First-principles data

With r²SCAN, we obtain for Sc on Mg's site in MgO (Fm-3m) (in its lowest form at each charge) (remark: not checked against measurements) a (0/+) defect level above the top of the valence band of 5.55 eV, a shift per unit pressure of the (+1/0) defect level measured from the valence band edge, E_T − E_V of 11 meV/GPa and a shift per unit pressure of the (+1/0) trap depth measured from the conduction band edge, E_C − E_T of 50 meV/GPa.

Calculations on interstitial S inside the layer in free-standing monolayer 1T-PtS2 with HSE (remark: the defect holds the carrier little better than the perfect sheet does; the same atoms are lower as another defect; such values missed their lab check) yield a (+/2+) defect level above the top of the valence band of -0.26 eV, a (+/2+) defect level below the bottom of the conduction band of 2.95 eV and an ε(+2/+1) − E_vac of -7.28 eV.

With DD-r2SCAN, we obtain for Rh at the Hf position in baddeleyite-type HfO2 (total spin moment of 3 μB in the +2 charge state and 2 μB in the +1 charge state) (remark: the same atoms are lower as another defect; the spin is unsure; the host itself traps this carrier about as well) a (+/2+) defect level above the top of the valence band of 0.81 eV and a (+/2+) defect level below the bottom of the conduction band of 5.77 eV.

Calculations on Sb at the Al position in ordered Ga0.125Al0.875N (Cm, No. 8) (atomically ordered alloy, substitution at the 4b Wyckoff site, 4 neighbouring N atoms, average site–N distance 1.89 Å) with r2SCAN with HSE06 band edges (remark: a charge may not be stable; the host's gap may be too narrow) yield a (-/0) defect level above the top of the valence band of 4.77 eV, a (-/0) defect level below the bottom of the conduction band of 0.46 eV, a (2-/-) defect level above the top of the valence band of 4.91 eV and a (2-/-) defect level below the bottom of the conduction band of 0.32 eV.

Calculations on interstitial N in beta-Ga2O3 (C2/m) (net spin 1 μB at charge +2 and 2 μB at charge +1, in a metastable form at charge +2) with DD-r2SCAN yield a (+/2+) defect level above the top of the valence band of 1.92 eV and a (+/2+) defect level below the bottom of the conduction band of 3.62 eV.

With DD-RSH-CAM, we obtain for Br on C's site in C (Fd-3m) a (2+/3+) defect level above the top of the valence band of 0.62 eV, a (2+/3+) defect level below the bottom of the conduction band of 4.94 eV, a (+/2+) defect level above the top of the valence band of 1.73 eV, a (+/2+) defect level below the bottom of the conduction band of 3.83 eV, a (0/+) defect level above the top of the valence band of 3.20 eV and a (0/+) defect level below the bottom of the conduction band of 2.36 eV.

With DD-RSH-CAM + a hydrogenic model with r2SCAN's band mass, we obtain for Ge at the Y position in YAl3N4 (Cm, No. 8) (atomically ordered alloy) (remark: this method missed its lab check) a (0/+) defect level above the top of the valence band of 4.23 eV and a (0/+) defect level below the bottom of the conduction band of 0.04 eV.

Calculations on Sb adatom on free-standing monolayer 2H-MoTe2 with HSE (remark: the defect holds the carrier little better than the perfect sheet does; a charge is only barely stable; such values missed their lab check) yield a (-/0) defect level above the top of the valence band of 1.47 eV, a (-/0) defect level below the bottom of the conduction band of 0.10 eV and an ε(0/-1) − E_vac of -3.74 eV.

Calculations on the Ag interstitial in alpha-quartz SiO2 with r2SCAN with HSE06 band edges (remark: a lower state may be missing; less sure for a partly filled d or f shell; an unsure finite-size correction; the carriers may be the host's own; a charge may not be stable; the host's gap may be too narrow) yield a (+/2+) defect level above the top of the valence band of 0.51 eV and a (+/2+) defect level below the bottom of the conduction band of 7.28 eV.

With HSE, we obtain for P at the Hf position in ordered Hf0.5Zr0.5O2 (P2_1, No. 4) (atomically ordered alloy) (remark: the host's gap may be too narrow; this method missed its lab check) a (-/+) defect level above the top of the valence band of 3.37 eV and a (-/+) defect level below the bottom of the conduction band of 2.38 eV.

With r2SCAN+rVV10, we obtain for Si adatom on free-standing monolayer 2H-WS2 (remark: the carrier is lower when delocalised; such values missed their lab check) a (-/0) defect level above the top of the valence band of 2.38 eV, a (-/0) defect level below the bottom of the conduction band of -0.40 eV and an ε(0/-1) − E_vac of -3.57 eV.

Calculations on interstitial Ti in wurtzite CdS (P63mc) with r2SCAN+rVV10 with HSE06 band edges (remark: not converged with the cell's size; a lower state may be missing; less sure for a partly filled d or f shell) yield a (+/2+) defect level above the top of the valence band of 2.14 eV and a (+/2+) defect level below the bottom of the conduction band of 0.09 eV.

With HSE, we obtain for Se at the O position in InGaZnO4 (P2/m, No. 10) (with an ordered cation distribution, O site with local environment 1 Ga + 3 In, mean neighbour distance 2.15 Å, net spin moment 1 μB when the charge is +1 and 0 μB when it is 0, in a metastable geometry when it is +1) (remark: one charge is never the lowest (negative U)) a (0/+) defect level above the top of the valence band of 0.82 eV and a (0/+) defect level below the bottom of the conduction band of 2.20 eV.

Calculations on the Al interstitial in Si2CN4 (Aea2, No. 41) with r2SCAN with HSE06 band edges (remark: a lower state may be missing; an unsure finite-size correction; the host's gap may be too narrow) yield a (+/3+) defect level above the top of the valence band of 1.94 eV and a (+/3+) defect level below the bottom of the conduction band of 3.84 eV.

Calculations on In on C's site in 4H-SiC (P63mc) (on the 2b site with 4 Si neighbours at a mean 1.88 Å) with HSE (remark: a charge may not be stable; the host's gap may be too narrow; not checked against measurements) yield a (3+/4+) defect level above the top of the valence band of 0.20 eV and a (3+/4+) defect level below the bottom of the conduction band of 2.94 eV.

With PBEsol on r2SCAN geometries, we obtain for a single interstitial Ru atom in a-HfSiO4 (mean of per-cell minimum-energy sites) (remark: not checked against measurements; a learned potential made the glass) a (3+/4+) defect level above the top of the valence band of 0.25 eV and a (-/0) defect level above the top of the valence band of 2.75 eV.

With r²SCAN, we obtain for the Pt interstitial in GaN (total spin moment of 0 μB in the +4 charge state and 1 μB in the +3 charge state) (remark: one charge is never the lowest (negative U); one charge would lose its carrier to a band; this method missed its lab check) a (3+/4+) defect level above the top of the valence band of -0.29 eV and a (3+/4+) defect level below the bottom of the conduction band of 2.65 eV.

Calculations on the Ni interstitial in cubic AlP with HSE (remark: a lower state may be missing; less sure for a partly filled d or f shell; this method missed its lab check) yield a (0/+) defect level above the top of the valence band of 1.09 eV and a (0/+) defect level below the bottom of the conduction band of 1.19 eV.

With rev-vdW-DF2, we obtain for Si on an outer site of N in free-standing monolayer MoSi2N4 (remark: a shallow level, mostly set by the cell's size; depends on the cell's size; such values missed their lab check) a (-/0) defect level above the top of the valence band of 0.37 eV, a (-/0) defect level below the bottom of the conduction band of 1.40 eV and an ε(0/-1) − E_vac of -5.21 eV.

With r2SCAN with HSE06 band edges, we obtain for the As interstitial in monoclinic ZrO2 (remark: a lower state may be missing; the host's gap may be too narrow) a (+/3+) defect level above the top of the valence band of 2.91 eV, a (+/3+) defect level below the bottom of the conduction band of 2.30 eV, a (-/+) defect level above the top of the valence band of 4.00 eV, a (-/+) defect level below the bottom of the conduction band of 1.21 eV, a (3-/-) defect level above the top of the valence band of 4.17 eV and a (3-/-) defect level below the bottom of the conduction band of 1.03 eV.

Calculations on Ca at the Pb position in PbZrO3 (Pbam, No. 55) (at the 4h position with 8 O nearest neighbours, average bond length 2.73 Å) with HSE (remark: the host's gap is unsure; the carriers may be the host's own) yield a (0/2+) defect level above the top of the valence band of 0.44 eV and a (0/2+) defect level below the bottom of the conduction band of 3.45 eV.

Calculations on N at the O position in cuprite (Cu2O) (most stable geometry for each charge state) with HSE (remark: not checked against measurements) yield a (-/0) defect level above the top of the valence band of 0.63 eV, a shift per unit pressure of the (0/-1) defect level measured from the valence band edge, E_T − E_V of -6 meV/GPa and a shift per unit pressure of the (0/-1) trap depth measured from the conduction band edge, E_C − E_T of 30 meV/GPa.

With HSE, we obtain for an S atom at an interstitial site inside a suspended 2H-MoS2 monolayer (remark: the same atoms are lower as another defect; such values missed their lab check) a (0/+) defect level above the top of the valence band of 0.67 eV, a (0/+) defect level below the bottom of the conduction band of 1.56 eV, an ε(+1/0) − E_vac of -5.71 eV, a (-/0) defect level above the top of the valence band of 2.12 eV, a (-/0) defect level below the bottom of the conduction band of 0.10 eV and an ε(0/-1) − E_vac of -4.26 eV.

With PBEsol on r2SCAN geometries, we obtain for a single interstitial Ru atom in a-Nb2O5 (mean of per-cell minimum-energy sites) (remark: not checked against measurements; a learned potential made the glass) a (3+/4+) defect level above the top of the valence band of 1.16 eV and a (2+/3+) defect level above the top of the valence band of 1.45 eV.